In2Cr3O8 in C2/m, (100) surface, ending in In over 2 O by r2SCAN meta-GGA -> Δz of surface In (positive away from the slab center) -0.72 Å
Sc5As4Se in Immm, (011) surface, ending in half a plane of Se over Sc by r2SCAN meta-GGA -> Δz of surface Se (positive away from the slab center) 0.13 Å